rhombohedral CuMgO₂ (space group R3m, No. 160) was studied in PBEsol, where its electronic DOS in a window of about ±0.2 eV centered on the Fermi energy equals 0.747 states/eV per atom and its ⟨vF⟩ equals 1.911 10⁵ m/s.